DFT results

When the (0001) surface of α-quartz GeO2 (P3121) (7.7 Å film) is calculated with HSEsol, the calculated smallest direct gap is 4.232 eV. As measured, bulk GeO2 (hexagonal, quartz type, P3121) has a band gap of 6.6 eV.

When the (001) surface of KI (Fm-3m) (10.8 Å film) is calculated with HSE06@PBE, the calculated smallest direct gap is 4.808 eV. Measurements on bulk KI (B1 (NaCl-type), Fm-3m) find a band gap of 6.2 eV.